According to rev-vdW-DF2, SiBr4 adsorbed on bare NiSi(010), in the setting Pnma, whose b is the shortest axis (coverage 0.89 per nm², intact) (remark: may include a relaxation of the slab itself; the thin slab distorts; the surface is metastable, as it has a lower form; at best metastable, as a reacted form is lower in r2SCAN+rVV10) has a shortest adsorbate–surface Br–Ni distance of 2.60 angstrom.